First-principles data

B6Co12Er (R-3m, rhombohedral) was studied in r²SCAN, where its density of states at the Fermi level equals 0.59 per eV per atom.

V6MoFe5 (Immm) was studied in r²SCAN, where its density of states at the Fermi level equals 0.77 per eV per atom.

Within r²SCAN, BaPtSi2 (Pmmn) is found to have a density of states at the Fermi level of 0.36 per eV per atom.

Within r2SCAN+rVV10, GeLa2Te (R-3m, rhombohedral) is found to have a density of states at the Fermi level of 0.085 per eV per atom.

Within r²SCAN, C4N3OTi8 (R-3m, rhombohedral) is found to have a density of states at the Fermi level of 0.36 per eV per atom.

Pd5Sc3Zn (P63/mcm, hexagonal) was studied in r²SCAN, where its density of states at the Fermi level equals 0.48 per eV per atom.

Within r²SCAN, Ho2Ni2Pb (Cmmm, orthorhombic) is found to have a density of states at the Fermi level of 0.58 per eV per atom.

Within r²SCAN, Sc6SnSe3 (P21/m) is found to have a density of states at the Fermi level of 0.70 per eV per atom.

Within r²SCAN, La2Au2Zn (P4/mbm) is found to have a density of states at the Fermi level of 0.81 per eV per atom.

Within r²SCAN, BaFe4As12 (Im-3) is found to have a density of states at the Fermi level of 0.042 per eV per atom.

AgBa2CuP2 (P-6m2, hexagonal) was studied in r2SCAN+rVV10, where its density of states at the Fermi level equals 0.032 per eV per atom.

ZnSn (P63/mmc) was studied in r²SCAN, where its density of states at the Fermi level equals 0.37 per eV per atom.

AlMo2Ru (Immm, orthorhombic) was studied in r²SCAN, where its density of states at the Fermi level equals 0.44 per eV per atom.

Within r²SCAN, Pt3RhTa4 (C2/m, monoclinic) is found to have a density of states at the Fermi level of 0.56 per eV per atom.

Within r²SCAN, BaZnAl3 (I4mm) is found to have a density of states at the Fermi level of 0.34 per eV per atom.

OP3Ti5 (P63/mcm, hexagonal) was studied in r²SCAN, where its density of states at the Fermi level equals 0.41 per eV per atom.

Within r²SCAN, Ag3Al5 (C2/m) is found to have a density of states at the Fermi level of 0.31 per eV per atom.

Within r2SCAN+rVV10, AtBa2C2 (C2/c, monoclinic) is found to have a density of states at the Fermi level of 0.54 per eV per atom.

Within r²SCAN, AgAl2Sr (Cmcm, orthorhombic) is found to have a density of states at the Fermi level of 0.38 per eV per atom.

Fe4NbW (P-3m1, trigonal) was studied in r²SCAN, where its density of states at the Fermi level equals 0.80 per eV per atom.

Within r²SCAN, PdRh2Zn4 (I4/mmm, tetragonal) is found to have a density of states at the Fermi level of 0.15 per eV per atom.

Within r²SCAN, CoLaRhSn2 (P4/nmm, tetragonal) is found to have a density of states at the Fermi level of 0.52 per eV per atom.

CaCu4Mg (F-43m, cubic) was studied in r²SCAN, where its density of states at the Fermi level equals 0.55 per eV per atom.

Within r²SCAN, Pd5SbZr (P4/mmm, tetragonal) is found to have a density of states at the Fermi level of 0.29 per eV per atom.